DFT results

layer of N adatoms on Cu(100), nitrogen coverage 5.1 nm⁻² / rev-vdW-DF2 (remark: this method missed its lab check on pure metals; metastable, as a structure with two adatoms bonded lies lower) / mean adsorption energy per N atom (N taken from gaseous NH3 minus 3/2 H2, negative if exothermic): 1.29 eV
wolfram (W) (space group Im-3m, no. 229), ordered alloy with Ni substituting for 1 of 16 W atoms, uncharged W15Ni ordered cell, symmetry Pm-3m, pulled along [100] under uniaxial stress / DFT (r2SCAN) / strain energy (at 1% tensile strain): 1.8 meV/atom / strain energy (at 2.5% tensile strain): 10.6 meV/atom / strain energy (at 5% tensile strain): 40.2 meV/atom / strain energy (at 7.5% tensile strain): 84.6 meV/atom / strain energy (at 10% tensile strain): 138.6 meV/atom / strain energy (at 12.5% tensile strain): 196.3 meV/atom